Calculated properties

hydrogen adatom on Si-terminated PtSi(011) (lattice axes b < a < c) bearing 15.8 preadsorbed Si atoms per square nanometre (cell cross-section 1.58 nm^2) was studied in rev-vdW-DF2 (remark: the surface itself rearranges; the layer rearranges into a lower form than its reference; an adsorbed state may be short-lived; the search may have missed a lower arrangement of the layer), where its shortest interfacial H–Si bond, adsorbate H to surface Si equals 1.50 Å.